First-principles data

Within r2SCAN, neutral V(Ca) in anhydrite (CaSO4) (48-atom supercell, elemental reference states) is found to have a defect formation energy of 12.2 eV. Within PET-OMat-S (machine-learned potential), neutral V(Mo) (next to 2 Mo, 1 Se and 5 Te) in a sheet of WMo3Se2Te6 (24-atom supercell, elemental reference states) (remark: doubtful: it includes the strain energy of another functional's geometry) is found to have a defect formation energy of 2.4 eV. Neutral V(Ta) in TiTaCN [R3m] (28-atom supercell, elemental reference states) was studied in r2SCAN (remark: doubtful: it includes the strain energy of another functional's geometry), where its defect formation energy equals 2.6 eV. Within PBE, neutral H(i) in InGa2AlO6 [R3] (40-atom supercell, elemental reference states) is found to have a defect formation energy of 1.7 eV. Neutral Ge(Pt) (site 3 of 5) in Pt7PdGeSi7 [Pm] (32-atom supercell, elemental reference states) was studied in rev-vdW-DF2 (remark: doubtful: it includes the strain energy of another functional's geometry), where its defect formation energy equals 3.2 eV. Neutral Ti(i) in Ti2CSn MAX phase (32-atom supercell, elemental reference states) was studied in SevenNet-l3i5 (machine-learned potential), where its defect formation energy equals 3.9 eV. Within PET-MAD-S 1.6 (machine-learned potential), neutral V(Te) (next to 3 Mo) in WMoTe4 [P-6m2] (24-atom supercell, elemental reference states) (remark: doubtful: it includes the strain energy of another functional's geometry) is found to have a defect formation energy of 2.6 eV. Within LDA, neutral V(Cu) in chalcopyrite CuGaSe2 [I-42d] (32-atom supercell, elemental reference states) (remark: doubtful: it includes the strain energy of another functional's geometry) is found to have a defect formation energy of 0.4 eV. Neutral V(N) in HfNbCN [P-6m2] (32-atom supercell, elemental reference states) was studied in PBE (remark: doubtful: it includes the strain energy of another functional's geometry), where its defect formation energy equals 2.8 eV. Neutral Sb(La) in Ba2LaSbO6 [R-3] (40-atom supercell, elemental reference states) was studied in LDA (remark: doubtful: it includes the strain energy of another functional's geometry), where its defect formation energy equals 6.1 eV. Within PBE, neutral Se(Ga) (site 3 of 3) in a sheet of AlGa5Se6 (36-atom supercell, elemental reference states) is found to have a defect formation energy of 2.6 eV. Within PBE, neutral Si(i) in Ge4Si [C2/m] (Si-rich case, periodic cell with 30 atoms) is found to have a defect formation energy of 3.2 eV. Within r2SCAN, neutral V(Si) in Co3NiSi8 [Pm-3m] (24-atom supercell, elemental reference states) is found to have a defect formation energy of 2.5 eV. A neutral Cd interstitial in Cd2Sn2SSe3 [R3m] (32-atom cell, from the pure elements) was studied in PBE (remark: doubtful: it includes the strain energy of another functional's geometry), where its defect formation energy equals 3.5 eV. Neutral V(Y) in M'-YTaO4 (24-atom supercell, elemental reference states) was studied in SevenNet-l3i5 (machine-learned potential), where its defect formation energy equals 12.9 eV. A neutral Al vacancy (site 1 of 3) in Ga2Al3Sb5 [Cm] (30-atom cell, from the pure elements) was studied in r2SCAN, where its defect formation energy equals 2.8 eV. Within PBE, neutral V(Si) in GeSiO4 [P-421m] (24-atom supercell, elemental reference states) (remark: doubtful: it includes the strain energy of another functional's geometry) is found to have a defect formation energy of 13.3 eV. Within LDA, neutral Cu(i) in AlPO4 [I-4] (in-plane strain: -1.5% biaxial, plane: (001), cell size: 48 atoms, μ_i = μ_i(pure element)) (remark: doubtful: it includes the strain energy of another functional's geometry) is found to have a defect formation energy of 4.0 eV. Within SevenNet-l3i5 (machine-learned potential), neutral Al(Co) (site 2 of 3) in Co7Al9 [Pm-3m] (Co-rich case, periodic cell with 32 atoms) is found to have a defect formation energy of 2.5 eV. Neutral V(Al) in Mo6GaAl [Pm-3] (32-atom supercell, elemental reference states) was studied in PBEsol, where its defect formation energy equals 3.8 eV. Neutral V(Ta) (site 3 of 3) in TiTa3Nb2C3 [Cm] (27-atom supercell, elemental reference states) was studied in PBEsol, where its defect formation energy equals 5.2 eV. Neutral Al(Ti) in TiCu6Al [Pmm2] (32-atom supercell, elemental reference states) was studied in MACE-MPA-0 (machine-learned potential), where its defect formation energy equals -0.6 eV. Neutral V(Nb) (site 2 of 3) in TaNb3P4 [Pm] (32-atom supercell, elemental reference states) was studied in PBE, where its defect formation energy equals 2.3 eV. Within PBE, neutral V(Zr) in HfZr2SnS8 [C2/m] (24-atom supercell, elemental reference states) is found to have a defect formation energy of 6.4 eV.